Computed values

formula	symmetry	theory	atomic volume [Å^3/atom]
SnZn2HgS4	P-42m	N12	23.8